Simulation summary

Within DFT (LDA), SrYPd2 (R3) is found to have a magnetic moment of 0.00 Bohr magnetons per atom.
Within DFT-r2SCAN, the (100) Ca2DySi3 surface (Pnma, No. 62) is found to have a surface energy σ of 1.12 J/m^2.
TlOF (Pbcm, No. 57) was studied in r2SCAN+rVV10, where its average volume per atom equals 13.7 A^3/atom.
The V_O defect in BaZnO2 (P3121, No. 152) was studied in the study of a defect (r2SCAN, against HSE06's band edges), where its formation energy of the defect with the Fermi level at mid-gap, under growth conditions that favour it equals 0.90 eV.